At the PET-OMAD-S (machine-learned potential) level, AlRhPdZn (F-43m, no. 216) (remark: without LO-TO splitting) shows a top zone-centre optical mode of 284 cm⁻¹.

At the MACE-MPA-0 (machine-learned potential) level, NiCu₂Sn₂ (P-6m2, no. 187) (remark: without LO-TO splitting) shows a top zone-centre optical mode of 221 cm⁻¹.

According to HSE06 hybrid DFT, ZrTaRh2 (P4/mmm) (remark: without LO-TO splitting) has a top zone-centre optical mode of 180 cm⁻¹.

At the HSE06 hybrid DFT level, CaRhGeSi₂ (I4mm, no. 107) (remark: without LO-TO splitting) shows a top zone-centre optical mode of 368 cm⁻¹.

According to PET-OMat-S (machine-learned potential), Cs₂SrRuO₆ (Fm-3m, no. 225) (remark: without LO-TO splitting) has a top zone-centre optical mode of 720 cm⁻¹.

According to DFT (PBEsol), MgLaCu₂ (Fm-3m, no. 225) (+3.6% (111) biaxial strain, out-of-plane dimension fixed) (remark: without LO-TO splitting) has a top zone-centre optical mode of 217 cm⁻¹.

At the HSE12s level, CoNiB₂ (Amm2, no. 38) (remark: without LO-TO splitting) shows a top zone-centre optical mode of 781 cm⁻¹.

At the DFT (PBEsol) level, InBiO2 (P63/mmc) (-3.6% biaxial strain in the (11-20) plane) (remark: without LO-TO splitting) shows a top zone-centre optical mode of 558 cm⁻¹.

According to PET-OMAD-S (machine-learned potential), SnPbGe₄S₂Te₄ (Cm, no. 8) (+3% (001) biaxial strain, out-of-plane dimension fixed) (remark: without LO-TO splitting) has a top zone-centre optical mode of 194 cm⁻¹.

According to r2SCAN meta-GGA, K₂Ca₂BiAs (P4mm, no. 99) (remark: without LO-TO splitting) has a top zone-centre optical mode of 210 cm⁻¹.

At the DFT-LDA level, LiAuGe₂ (P-6m2, no. 187) (remark: without LO-TO splitting) shows a top zone-centre optical mode of 396 cm⁻¹.

At the r2SCAN meta-GGA level, RbKAuAs (Ama2, no. 40) (remark: without LO-TO splitting) shows a top zone-centre optical mode of 207 cm⁻¹.

At the EAM (force field) level, Ti₃W₅ (Im-3m, no. 229) (remark: without LO-TO splitting) shows a top zone-centre optical mode of 294 cm⁻¹.

According to LDA+SOC, Fr₂NaInF₆ (Fm-3m, no. 225) (remark: without LO-TO splitting) has a top zone-centre optical mode of 476 cm⁻¹.

At the PET-MAD-S 1.6 (machine-learned potential) level, Be₂Cd₂STe₃ (Pmm2, no. 25) (remark: without LO-TO splitting) shows a top zone-centre optical mode of 484 cm⁻¹.

According to r2SCAN meta-GGA, Na2LiTaS4 (P-42m) (-1% uniaxial strain along [100]) (remark: without LO-TO splitting) has a top zone-centre optical mode of 444 cm⁻¹.